| compound | space group | measured | method | ε(0) |
|---|---|---|---|---|
| ScV2O6 | Cm | - | r2SCAN+U, with HSE06's ε∞ | 77.7 |
| Sr₃Ge₂Sb₄ | P2₁/c | - | r2SCAN+rVV10 | 17.6 |
| Sc₄As₂O₉ | P1 | - | r2SCANh | 11.1 |
| Na₂NbO₂(AsO₄) | C2/c | - | r2SCANh | 11.1 |
| Li₄Ni₃Mn(PO₄)₄ | Pm | - | r2SCAN+U, with HSE06's ε∞ | 7.7 |
| WO₃ | P2₁/c | WO3 (monoclinic, P21/c): static permittivity 1000 (298 K, approximate value) | r2SCANh | 30.5 |
| Ca₂InTaO₆ | P2₁/c | static permittivity 24 (ceramic, at microwave frequency) | r2SCANh | 22.8 |
| monoclinic GaAlO₃ | - | - | hybrid DFT (HSE06) | 9.5 |
| Be₂Ge₂AsP₃ | C2 | - | r2SCANh | 10.5 |
| SbB₃O₆ | C2 | - | DFT (r2SCAN) | 9.6 |
| K3SbSe4 | R3c | - | HSEsol | 7.7 |
| hexagonal La₂O₃ | P3̄m1 | static permittivity 30 (approximate value) | DFT (r2SCAN) | 26.1 |
| InPS₄ | I4̄ | - | hybrid DFT (HSE06) | 7.9 |
| Ca₂Ge₇O₁₆ | P4̄b2 | - | r2SCANh | 9.2 |
| SnV₄O₁₂ | C2 | - | DFT (r2SCAN) | 8.3 |
| Dy₂O₂S | P3̄m1 | - | r2SCANh | 12.6 |